Calculated properties

Calculations on a neutral B vacancy (next to 4 P) in Al3B3P4As2 in P3m1 (48-atom cell, from the pure elements) with LDA (remark: doubtful: it includes the strain energy of another functional's geometry) yield a formation enthalpy of 1.89 eV.
With HSE06, we obtain for neutral Li at an interstitial site in CaSnN2 in R-3m (28-atom supercell, referenced to the pure elements) (remark: doubtful: it includes the strain energy of another functional's geometry) a formation enthalpy of 3.74 eV.